With PBEsol ΔSCF on r2SCAN+rVV10 geometries, we obtain for a C atom (in C2H5O; bonded to 3 H and C) of reacted Si(OEt)4 (split into C6H15O3Si (on Mo and O) and C2H5O (on Mo)) on Mo(110)-(2×1)-O (θ = 1/2, 3-fold hollow sites) (coverage 0.89 per nm²) (remark: not checked against measurements; other products may be lower) a core-level C 1s binding-energy shift (relative to C bonded to 3 H and C in gaseous Si(OEt)4, after adding the adsorbate-free surface's work function) of -0.39 eV.
Calculations on EtNH2 adsorbed on a free monolayer of MoS2 (coverage 0.72 per nm², intact) with r2SCAN+rVV10 yield an adsorbate net charge from Bader analysis of 0.04 e and a shift in the local vacuum level above the surface upon adsorption of -0.42 eV.
With HSE06 (relaxed in HSE06), we obtain for interstitial O in amorphous InGaZnO4 (at a site where it rests at charge 0 as a peroxide ion, with O bonded to Ga at 1.94 Å, Ga at 2.32 Å, and O bonded to Ga at 1.89 Å, Zn at 2.27 Å, Zn at 2.36 Å) (remark: a learned potential made the glass; not checked against measurements, and a related check on crystals missed; the RPA puts such levels lower in energy; one site in one model) a (0/2-) charge transition level below the CBM of 1.15 eV.
Calculations on a Ga atom (neighbours O at 1.89, 1.91, 1.97 and 2.07 Å; H at 1.60 Å; nearest metal Ga at 2.93 Å; 1.6 Å from the defect) at an O vacancy holding two H (charge 0; as two H on metals; the missing O was bonded to 3 Ga; nearest metals Ga at 1.7 Å, Ga at 1.9 Å, Ga at 2.1 Å, Ga at 2.9 Å and Ga at 3.2 Å) in amorphous Ga2O3 with HSE06 ΔSCF on r2SCAN geometries (remark: not checked against measurements; a learned potential made the glass) yield a Ga 2p XPS binding energy shift vs. the mean over Ga atoms in the defect-free film of 0.13 eV.
With PBE0-D3(BJ)//ωB97X-D3(BJ), we obtain for the gas-phase DEA channel Mo(NH2)3 + e⁻ → Mo(NH2)2 + NH2⁻ (remark: not checked against measurements) a thermochemical threshold at 0 K of 2.98 eV.
Calculations on gaseous GeBrI2 (name: bromodiiodogermyl radical) with ωB97M-V//ωB97X-D3(BJ) yield an I 5p contribution to the orbital from which the electron is removed in vertical ionisation of 41 %, a Ge 4p contribution to the orbital from which the electron is removed in vertical ionisation of 24 %, a Ge 4s contribution to the orbital from which the electron is removed in vertical ionisation of 18 %, a Br 4p contribution to the orbital from which the electron is removed in vertical ionisation of 14 % and a hole-orbital RMS radius (vertical ionisation) of 2.4 Å.
With r2SCAN+rVV10//rev-vdW-DF2, we obtain for the reaction Al(MeCp)I* → Al(MeCp)* + I* on Al/Sc-terminated Al3Sc(111) (remark: the same calculation in rev-vdW-DF2 missed its lab check; an adsorbate has partly split) an activation energy from the adsorbed reactant of 0.05 eV.
With ωB97M(2)//PBE0-D3(BJ), we obtain for the gas-phase reaction AsI3 + NH3 → AsI2(NH2) + HI (remark: not checked against measurements) a molar enthalpy of reaction, Δ_rH_m, at 298 K of 60.5 kJ/mol.
Calculations on the gas-phase reaction HfCl4 + SiH(NH2)3 → HfHCl3 + SiCl(NH2)3 (second reactant: a molecular model of a hydride on nitride; surface modeled: silicon nitride) with r2SCAN-D4//ωB97X-D3(BJ) (remark: not checked against measurements; the pair has a much lower bound form, so the molecule may stay on the site instead) yield a H(products) − H(reactants) at 298 K of 86.0 kJ/mol.
With HSE06 ΔSCF on r2SCAN geometries, we obtain for an In atom (with a share of the trapped electrons; neighbours O at 2.24, 2.31, 2.34, 2.36 and 2.47 Å; nearest metal Zn at 3.04 Å; 3.02 Å from the defect) at interstitial H (charge -1; as a hydroxyl; nearest metals In at 2.7 Å, In at 2.7 Å, In at 3.0 Å, In at 3.3 Å and In at 3.5 Å) in amorphous In-Ga-Zn oxide (In:Ga:Zn = 3:1:1) (remark: not checked against measurements; a learned potential made the glass; it may ionize in a larger cell; metals trap two of the electrons, and in HSE06 such forms are almost never as stable as charge +1; without the cell's charged background, about 0.2 eV higher per unit of positive charge) an In 3d XPS binding energy shift vs. the mean over In atoms in the defect-free film of -1.24 eV.
With optB88-vdW//rev-vdW-DF2, we obtain for the reaction Ni(CO)4(g) + 2 SiH2I2(g) → NiSi2(s) + 4 CO(g) + 2 H2(g) + 2 I2(g) (remark: this method missed its lab check, putting depositions too far uphill) an electronic energy change of the reaction, ΔE of 4.28 eV, a reaction free energy at 200 °C with each gas at 1 bar of 1.14 eV, a reaction free energy at 300 °C with each gas at 1 bar of 0.54 eV and a reaction free energy at 400 °C with each gas at 1 bar of -0.05 eV.
Calculations on bond scission in Ta(CH3O)3N* to give Ta(CH3O)2N* and CH3O* on the N-terminated ε-TaN(10-11) slab with r2SCAN+rVV10//rev-vdW-DF2 (remark: this method puts whole depositions too far uphill) yield a reaction energy with each species adsorbed separately of -0.80 eV.
Calculations on the fragmentation of an isolated GeCl2(NH2)2 molecule into GeCl2(NH2)⁻ and NH2 upon electron attachment with B2GP-PLYP-D3(BJ)//ωB97X-D3(BJ) (remark: not checked against measurements) yield a thermochemical threshold at 0 K of 0.55 eV.
With r2SCAN meta-GGA, we obtain for silicon at the coincidence-lattice interface of iridium (111) with the nitrogen-terminated (111) face of TiN (one solute atom per 1.02 nm², matched at 16:13 surface cells, rotated by 13.9°, TiN strained by 0.8% and 0.8%) (remark: not checked against measurements; an idealized interface, with no sites tried inside the TiN) an E_seg^FS, solute from a bulk substitutional site in Ir to the TiN fracture surface (negative = binding) of -1.01 eV.
Calculations on a complex of substitutional nitrogen and substitutional silicon in Ge (germanium) (at the measured lattice, charge +1, C3v symmetry, atom: the defect's Si, with 1 N and 3 Ge as neighbours) with r2SCAN meta-GGA yield a highest local vibrational mode (LVM) frequency with only this atom allowed to move of 336 cm⁻¹, a ν̃_E (intermediate-stiffness axis, all other atoms fixed) of 335 cm⁻¹ and a single-atom vibrational frequency in the softest direction with all other atoms frozen of 335 cm⁻¹.
Calculations on gaseous GaMe2F⁻ (doublet, anion of: fluorodimethylgallium) with ωB97X-D3(BJ) yield a q_Hirshfeld(Ga) of 0.09 e, a stockholder (Hirshfeld) charge on each methyl ligand of -0.33 e, a q_Hirshfeld(F) of -0.43 e, a net Hirshfeld spin population at the Ga site of 0.73, a Hirshfeld spin population per CH3 ligand of 0.11 and a net Hirshfeld spin population at the F site of 0.04.
With TASK on r2SCAN+rVV10 geometries, we obtain for WS2 (2H polytype, P63/mmc) containing 3.7×10²⁰ Nb atoms per cm³ on 2% of its W lattice sites (bulk layered crystal, periodic array of neutral dopants, at the undoped r2SCAN+rVV10 lattice, no spin-orbit coupling) (remark: the same calculation in HSE06 missed its lab check) a calculated Δ(E_C − E_V) on doping for the host-like band edges of -0.032 eV.
With r2SCAN+rVV10//rev-vdW-DF2, we obtain for AlH(CH3) adsorbed on an aluminum-terminated RuAl(100) slab precovered with 16.7 oxygen atoms per nm² (1.07 nm² cell) (remark: the same calculation in rev-vdW-DF2 missed its lab check on clean surfaces; the surface itself rearranges; the layer rearranges into a lower form than its reference; an adsorbed state may be short-lived) a formation energy from bulk Al and gaseous CH4 of -2.84 eV.
With scalar-relativistic Hartree-Fock, we obtain for a pair of neutral Cu and Ge atoms in vacuum (lowest electronic state found, classical scattering by the repulsive part of the potential, by centre-of-mass energy) (remark: not checked against measurements) a MTCS at 100 eV of 3.57 Å², a MTCS at 300 eV of 2.30 Å², a MTCS at 1000 eV of 1.25 Å² and a MTCS at 3000 eV of 0.630 Å².
Calculations on a complex of substitutional arsenic and a lattice vacancy in diamond (carbon) (charge 0, spin 1/2, about C2h symmetry, nucleus: C with 4 C at 1.53 to 1.55 Å, 2.44 Å from the atom with the most spin, mean of 4 alike) with HSE06 hybrid DFT yield a smallest-magnitude principal value of the ¹³C hyperfine tensor of 3.69 MHz, a middle principal component of the carbon-13 HFC tensor (ordered by magnitude) of 3.79 MHz, a largest-magnitude principal value of the ¹³C hyperfine tensor of 10.1 MHz and a core spin-polarisation contribution to the ¹³C Fermi contact term of -2.10 MHz.
Calculations on TiAl (titanium aluminide) (space group P4/mmm) (indices of the four-atom cell) with r2SCAN meta-GGA (remark: not checked against measurements) yield an area-normalised bulk conductance in the ballistic limit ([1-10] direction, 300 K) of 0.841 ×10¹⁵ S/m².
With harmonic transition-state theory on rev-vdW-DF2, we obtain for the surface dissociation step CH3CH2CHC* + * → CH3CHCHC* + H* on Al/Ni-terminated NiAl(110) (remark: this method missed its lab check on barriers) a log10 of the forward rate constant in s⁻¹ at 200 °C of 2.5, a log10 of the forward rate constant in s⁻¹ at 300 °C of 4.3, a log10 of the forward rate constant in s⁻¹ at 400 °C of 5.5 and a log10(k_rev/s⁻¹) at 300 °C, per site at unit coverages of 6.7.
With r2SCAN+rVV10, we obtain for the reaction O-H* + HfI4 → O-HfI3* + HI on amorphous WO3, OH coverage 4.1 nm⁻² (native WOx model) (1.46 nm² cell) (remark: one patch of a glass that a learned potential made) a transition-state Bader charge of the reacting Hf atom of 2.29 e and a transition-state Bader charge of the reacting I atom of -0.15 e.
Calculations on the gas-phase EI fragmentation pathway Al(SiH3)3 + e⁻ → [Al(SiH3)2]⁺ + SiH3 + 2e⁻ with B2GP-PLYP-D3(BJ)//ωB97X-D3(BJ) (remark: not checked against measurements) yield a thermochemical threshold at 0 K of 9.09 eV.
Calculations on interstitial H at the interfaces of Si3N4 on both polar surfaces of Al0.25Ga0.75N (1.7 Å into the amorphous Si3N4 from interface 1, the metal face, (0001), of Al0.25Ga0.75N against Si3N4, bonded to 1 N at charge +1, bonded to 1 Ga at charge -1) with HSE06 hybrid DFT (remark: one site in one model; the H stays a proton, with its electrons on the stack's own atoms; this method missed its lab check) yield an isotropic hyperfine coupling constant A_iso of the 29Si nucleus with the most spin density, charge state 0 of -974.9 MHz.
With r2SCAN+rVV10, we obtain for rutile TiO2 with 1 In for Ti and 1 Sb for Ti in 8 formula units (lowest arrangement found, stress-free, space group Cm) (remark: not checked against measurements) an average Ti–ligand bond length of 1.953 Å, a shortest bond distance involving titanium of 1.865 Å, an effective coordination number (ECN) of titanium of 5.7, a maximum displacement of titanium atoms from their ideal sites of 0.16 Å, an average Sb–ligand bond length of 1.982 Å and a shortest bond distance involving antimony of 1.969 Å.
Calculations on a complex of substitutional germanium and a lattice vacancy in Si (silicon) (net spin 1 μB at charge +1 and 0 μB at charge 0) with DD-r2SCAN (remark: the spin is unsure) yield a (+/0) charge transition level above the VBM of 0.25 eV and a (+/0) charge transition level below the CBM of 0.90 eV.
With HSE06 on r2SCAN+rVV10 geometries, we obtain for vacancy-compensated Sb-doped Pca2₁ ZrO2, Sb on 6.25% of cation sites and vacancies on 1.56% of O sites (stress-free, one quasi-random Zr30Sb2O63 cell, uniform polarization reversal through the tetragonal structure) a calculated electronic band gap (at the transition state) of 3.55 eV.
Calculations on zinc impurity at the CSL Σ9 (221)[1-10] symmetric tilt boundary in fcc copper (one solute atom per 0.77 nm²) with RPBE (remark: only its sign in r2SCAN was checked against measurements) yield a Rice-Wang embrittlement energy per solute atom, signed negative for embrittlers and positive for cohesion enhancers, solute at its lowest-energy site on either fracture surface of -0.19 eV.
Calculations on splitting of chemisorbed Rh(PF3) into a rhodium adatom and adsorbed PF3 on Rh(111) with harmonic transition-state theory on r2SCAN+rVV10//rev-vdW-DF2 (remark: the same calculation in rev-vdW-DF2 missed its lab check on barriers; the slab's lower magnetic state isn't used) yield a log10 of the forward rate constant in s⁻¹ at 200 °C of 11.6, a log10 of the forward rate constant in s⁻¹ at 300 °C of 11.7, a log10 of the forward rate constant in s⁻¹ at 400 °C of 11.8 and a log10(k_rev/s⁻¹) at 300 °C, per site at unit coverages of 10.6.
With PBEsol (partly with r2SCAN force constants) + T-matrix and Boltzmann transport, we obtain for interstitial Ta in wurtzite AlN (space group P63mc) (charge +5, no free-carrier scattering, averaged over directions) (remark: the same calculation in r2SCAN missed its lab check on dopants that give free carriers; the defect's scattering is probably a little low; rough, as it's largely extrapolated to long waves) a phonon thermal conductivity at room temperature and a defect density of 1 × 10²¹ cm⁻³ of 16.3 W m-1 K-1.
With LC-ωPBE-D3(BJ)/SMD//B3LYP-D4, we obtain for Ti-O bond breaking by acid hydrolysis (H3O⁺, aqueous) in the Ti(OH)2F-OTi(OH)3 cluster model of TiO2 (3 further explicit waters, etchant at 1 mol/L, hydrolysis) (remark: this method missed its lab check; the change with temperature is unreliable; the metal has fewer neighbors than in many solids, so may react far more easily than its film; the metal may hold too few waters; ωB97M-V's barriers on metals are below measured ones; forms with a further bridge, which can be much lower, were left out) a log10 of the per-bond transition state theory rate in s⁻¹ at 80 °C in 1 M etchant of 5.8 and a log10 of the per-bond transition state theory rate in s⁻¹ at 160 °C in 1 M etchant of 5.0.